Calculated properties

crystal; space group; theory; resistivity times mean free path along worst axis [×10⁻¹⁶ Ω m²]
BaCaLa2Rh; P4/mmm; r2SCAN; 31.5
BaNiSn3; Pmn21; r2SCAN; 77.9
Ga3InZn3; P63/mmc; r2SCAN; 13.1
CrTiV; Imma; r2SCAN; 10.1
C2Nb4SbSn; P-6m2; r2SCAN; 20.8
CuLa2Zn5; Cmcm; r2SCAN; 27.0
Au2Cu2Ni; C2/m; r2SCAN; 9.19
Ag3Au4Ga; I4/mmm; r2SCAN; 16.8